Calculated properties

According to PET-MAD-S 1.6 (machine-learned potential), GaHfW [Imma] has a formation energy of -0.24 eV/atom.